DFT results

SnNb2O6 [C2/c], (100) surface, ending in half a plane of Sn over O, from the bulk band edges by HSE06 -> electron affinity 3.00 eV
SrCa(CO₃)₂(010) [Pmc2₁], outermost layer O, subsurface 2 O, from the bulk band edges by r2SCAN -> ionization energy 6.22 eV
In₄GeS₄(100) [Pa3̄], outermost layer In, subsurface In and 2 S by r2SCAN -> outer atoms move out from slab middle (In) -1.01 Å
α-Bi2O3 [P21/c], Sn on Bi's site, site 4e at 0.02 0.18 0.36 by r2SCAN with HSE06 band edges -> transition level above valence band (+1/-1) 1.99 eV, transition level below conduction band (+1/-1) 1.38 eV
Zn₂WO₄ [C2/c], substitutional cobalt impurity at the zinc site by r2SCAN with HSE06 band edges -> zero phonon line (hole capture at charge -1) 1.09 eV, relaxation energy (hole capture at charge -1) 0.80 eV, mean phonon energy (hole capture at charge -1) 20 meV, classical barrier to nonradiative capture (hole capture at charge -1) 0.03 eV
Ca₄Ti₃O₁₀(100) [Pbca], outermost layer 3 O, subsurface 2 O by r2SCAN -> outer atoms move out from slab middle (O) -0.20 Å
Cr₃Co(111) [Pm3̄n], outermost layer 3 Cr, subsurface Co by r2SCAN -> work function 3.90 eV
Li₂Mg₂(SO₄)₃ [Pbcn], substitutional copper impurity at the magnesium site, in the growth that favours it most by r2SCAN with HSE06 band edges -> formation energy with Fermi level at valence band top (charge +1) -0.35 eV, formation energy with Fermi level at valence band top (charge 0) 0.58 eV, formation energy with Fermi level at valence band top (charge -1) 4.47 eV, formation energy with Fermi level at valence band top (charge -2) 10.71 eV, formation energy with Fermi level at valence band top (charge -3) 17.22 eV
RuAl₆(001) [Cmcm], outermost layer a half-occupied layer of Al, subsurface Al by r2SCAN -> surface energy 1.38 J/m²
TiO2-II [Pbcn], Si on Ti's site, in the growth that favours it most by r2SCAN with HSE06 band edges -> formation energy with Fermi level in mid gap 1.04 eV
SrP₂(001) [P2₁/c], outermost layer a half-occupied layer of Sr, subsurface P by r2SCAN -> work function 3.48 eV
PZT 20/80(150) [Cmm2], outermost layer ZrTi₄O₁₀, subsurface Pb₅O₅, from the bulk band edges by HSE06 -> electron affinity 2.69 eV
Bi₃In₅S₁₂ [C2/m], sulfur antisite on the indium site, site 2a at 0 0 0 by r2SCAN with HSE06 band edges -> transition level above valence band (+1/0) 0.75 eV, transition level below conduction band (+1/0) 1.34 eV, transition level above valence band (0/-1) 0.78 eV, transition level below conduction band (0/-1) 1.31 eV
bixbyite indium oxide [Ia3̄], complex formed by a substitutional carbon impurity at the oxygen site and a substitutional tungsten impurity at the indium site by PBE0 (remark: the host may rearrange around C_O–W_In(+8); C_O–W_In(+8) may not be converged; C_O(+5) may not be converged; a level of C_O–W_In may be missing) -> binding energy (positive if they attract) (C_O(+5) + W_In(+3) → C_O–W_In(+8)) -4.80 eV
RuSi₁₋ₓScₓ (x = 0.767) [Pm3̄m], random solid solution by r2SCAN -> formation energy -0.62 eV per atom
NbN [Fm-3m], dilute Rh solute by r2SCAN (remark: it replaces N; with a chemical potential of -1.78 eV for the replaced atom) -> heat of solution from its element 2.67 eV